Simulation summary

At the DFT (r2SCAN) level, LaScNi2Bi2 [P-4m2] shows a bulk modulus B of 84 GPa.